Calculated properties

FeRuO4 in I4_1md, #109 | r2SCAN+U | enthalpy of formation: -1.4 eV per atom